r²SCAN+rVV10 gives V_{O} (q = 0) (site 2 of 2) in Pb2HfRuO6 (I4/m, #87) (30-atom supercell, referenced to the pure elements) (remark: doubtful: it includes the strain energy of another functional's geometry) a defect formation energy of 4.32 eV.
SevenNet-0 (machine-learned potential) predicts that neutral antisite K on the Rb sublattice in Cl4 K1 Rb1 Tl2 (P2/m) (32-atom cell, from the pure elements) has a defect formation energy of -0.02 eV.
r²SCAN+SOC gives V_{P} (q = 0) (next to 4 Ga) in Ga3AlP3As (Pm, #6) (32-atom supercell, referenced to the pure elements) a defect formation energy of 3.71 eV.
HSE06 gives V_{C} (q = 0) (next to 3 Ta and 3 Y) in Y2Ta2C3 (P-1, #2) (35-atom supercell, referenced to the pure elements) (remark: doubtful: it includes the strain energy of another functional's geometry) a defect formation energy of 2.36 eV.